First-principles data

Task: estimate the DFT-PBEsol result for diffusion of the interstitial H along the Σ5 (310)[001] symmetric tilt grain boundary in fluorite CoSi2 (remark: not checked against measurements).
Answer: energy change on moving the defect from bulk CoSi2 to the boundary (negative if energetically favourable) -0.76 eV